DFT results

the strontium indium chromium fluoride SrIn$_2$CrF$_8$ (P-1, triclinic) was studied in r²SCAN+U, where its Curie–Weiss θ equals -0.31 K.

Within r²SCAN, Zr$_2$FeCu intermetallic (P4/mmm, tetragonal) (remark: With all its spins parallel, the crystal lies 6.4 meV per spin above this order in r2SCAN, which is far more than in the model. So its spins don't follow the model, and none of these values can be relied on) is found to have a Curie–Weiss θ of 976 K.

Within r²SCAN+rVV10, MnSb$_4$SeS$_6$ (C2/m, monoclinic) is found to have a Curie–Weiss θ of -89 K.

Within r²SCAN, Nb$_3$Co$_5$ intermetallic (Cmmm, orthorhombic) is found to have a Curie–Weiss θ of 235 K.